Computed values

ZrAgAu$_4$ in F$\bar{4}$3m by DFT-PBEsol (remark: without LO-TO splitting) -> top zone-centre optical mode 258 cm⁻¹
LaInSi$_2$ in P$\bar{3}$m1, under biaxial strain of -4.5% in the (11$\bar{2}$0) plane, other dimensions fixed by DFT-r2SCAN -> lowest optical-branch frequency at the BZ center (negative for an imaginary mode) 67.34 cm⁻¹